At the r2SCAN meta-GGA level, Ni in an interstitial position in hafnon (HfSiO4) shows a QTAIM charge of the Ni atom with the defect in the +3 charge state of 1.37 e, a QTAIM charge of the Ni atom with the defect in the +2 charge state of 1.21 e, a QTAIM charge of the Ni atom with the defect in the +1 charge state of 0.71 e, a QTAIM charge of the Ni atom with the defect in the 0 charge state of 0.17 e, a QTAIM charge of the Ni atom with the defect in the -2 charge state of -0.61 e and a QTAIM charge of the Ni atom with the defect in the -4 charge state of -0.86 e.